DFT results

Formula, Symmetry, Theory, Absorption coefficient at 589 nm from direct transitions [per μm], Photovoltaic efficiency limit of a 0.5 μm film from direct optical transitions [%]
GaS4Se4Ti4, "F-43m, #216", r²SCAN shifted to the HSE06 gap, 2.1, 21.5
Cs2KCuCl6, Fm-3m, r²SCAN+rVV10 shifted to the HSE06 gap, 17, 20.2
Rb4BaPu3O12, Im-3m, r²SCAN shifted to the HSE06 gap, 0.00, 17.1
Li5InBr8, F-43m, r²SCAN+rVV10 shifted to the HSE06 gap, 0.00, 4.3
pyrochlore cadmium osmate, -, r²SCAN shifted to the HSE06 gap, 14, 20.8
Fe2ZrSi, Fm-3m, r²SCAN shifted to the HSE06 gap, 0.00, 19.4
Co4Se8Sn, "F-43m, #216", r²SCAN shifted to the HSE06 gap, 49, 12.4
AtMoS, "F-43m, #216", r²SCAN+rVV10 shifted to the HSE06 gap, 4.2, 15.1
Ba2CrO6Y, "Fm-3m, #225", r²SCAN+U shifted to the HSE06 gap, 25, 25.9
vacancy-ordered double perovskite rubidium hexabromostannate, -, r²SCAN+rVV10 shifted to the HSE06 gap, 0.00, 6.0
Ag3HfInTe4, "P-43m, #215", r²SCAN+rVV10 shifted to the HSE06 gap, 1.1, 19.8
cubic K2O3Sn2, -, r²SCAN shifted to the HSE06 gap, 2.8, 23.1